DFT results

SiO2/Si3N4, Si atom (bonded to 1 O at 1.62 Å and 3 N at 1.68 to 1.77 Å; bonded to the added O; 2.2 Å into the amorphous Si3N4 from the interface) at interstitial O (charge 0; 2.4 Å into the amorphous Si3N4 from the interface) in a stack by HSE06 (remark: one small model of the interface; atoms move off their sites) => ground-state intrinsic atomic orbital (IAO) charge on the silicon atom 1.59 e
amorphous SiO2 with a monoclinic HfO2(001) overlayer, Si atom (bonded to 4 O at 1.59 to 1.74 Å; 0.0 Å from the defect's centre; 0.6 Å into the amorphous SiO2 from the interface) at a regular Si atom (as a self-trapping site) (charge +2; 0.6 Å into the amorphous SiO2 from the interface) in a stack by HSE06 (remark: one small model of the interface) => ground-state intrinsic atomic orbital (IAO) charge on the silicon atom 1.78 e